Q: What does evGW0@r²SCAN give for cubic SnRhTiLi [F4̄3m, #216]?
A: The computed energy gap is 1.48 eV.

Task: estimate the HISS result for Bi3SbSe2Te4 [R3m].
Answer: computed energy gap 1.02 eV